DFT results

Q: What does r2SCAN give for P₂PtSr₈ (#12)?
A: The bulk modulus B0 is 25 GPa.

Q: What does r2SCAN give for TiSb (P213)?
A: The bulk modulus B0 is 111 GPa.

Q: What does r2SCAN give for Cu₂InZr₂ (#65)?
A: The bulk modulus B0 is 113 GPa.

Q: What does r2SCAN give for CCoFeGe₂La₂ (#8)?
A: The bulk modulus B0 is 84 GPa.

Q: What does r²SCAN+rVV10 give for Al₂BiTe₄ (#126)?
A: The bulk modulus B0 is 22 GPa.

Q: What does r2SCAN give for Co₄Se₈Zn (#216)?
A: The bulk modulus B0 is 70 GPa.

Q: What does r2SCAN give for BaIr2Al5 (Immm)?
A: The bulk modulus B0 is 50 GPa.

Q: What does r²SCAN+rVV10 give for F₇IXe (#87)?
A: The bulk modulus B0 is 18 GPa.

Task: estimate the r2SCAN result for N₂Sn₂Sr₃ (#139).
Answer: bulk modulus B0 54 GPa

Task: estimate the r2SCAN result for TiRh4Ga3 (P4/mmm).
Answer: bulk modulus B0 214 GPa

Task: estimate the r²SCAN+rVV10 result for C₁₀H₉NO₆Zn (#2).
Answer: bulk modulus B0 24 GPa

Task: estimate the r2SCAN result for FeIr5 (Cm).
Answer: bulk modulus B0 329 GPa

Task: estimate the r2SCAN result for Sc5ZrP6 (C2/m).
Answer: bulk modulus B0 109 GPa

Task: estimate the r²SCAN+U result for CrMnO₆Sn (#102).
Answer: bulk modulus B0 233 GPa

Q: What does r2SCAN give for Co₃Pd (#187)?
A: The bulk modulus B0 is 207 GPa.

Task: estimate the r2SCAN result for Y2PtAgGa4 (Amm2).
Answer: bulk modulus B0 105 GPa

Task: estimate the r2SCAN result for Hf2PtSi2 (P4/mbm).
Answer: bulk modulus B0 185 GPa

Q: What does r2SCAN give for Al₃LaMg₉ (#12)?
A: The bulk modulus B0 is 49 GPa.

Task: estimate the r²SCAN+U result for BFeO₄Zn (#26).
Answer: bulk modulus B0 171 GPa

Q: What does r2SCAN give for Ga₂Ge₂InRhSc₃ (#38)?
A: The bulk modulus B0 is 106 GPa.

Task: estimate the r2SCAN result for Mg6Ir2Pd (P-3m1).
Answer: bulk modulus B0 93 GPa

Task: estimate the r²SCAN+rVV10 result for Ba2MnInSe5 (Cmc21).
Answer: bulk modulus B0 40 GPa

Q: What does r2SCAN give for ZrTi2Zn3 (P4/mmm)?
A: The bulk modulus B0 is 114 GPa.

Q: What does r2SCAN give for As₂AuTe (#10)?
A: The bulk modulus B0 is 71 GPa.

Task: estimate the r2SCAN result for Au₇Ba₂Ge (#115).
Answer: bulk modulus B0 74 GPa

Q: What does r2SCAN give for MnRuV₄ (#123)?
A: The bulk modulus B0 is 150 GPa.

Task: estimate the r²SCAN+U result for MoNb₂O₉Sr₃ (#164).
Answer: bulk modulus B0 177 GPa

Task: estimate the r2SCAN result for AgSr₅ (#123).
Answer: bulk modulus B0 16 GPa

Task: estimate the r²SCAN+rVV10 result for Ag₂GaInTe₄ (#121).
Answer: bulk modulus B0 47 GPa

Q: What does r2SCAN give for NbPd₄ (#87)?
A: The bulk modulus B0 is 205 GPa.

Task: estimate the r2SCAN result for O₉Pb₃TiZr₂ (#8).
Answer: bulk modulus B0 123 GPa

Q: What does r2SCAN give for AlCoCrRu (#216)?
A: The bulk modulus B0 is 200 GPa.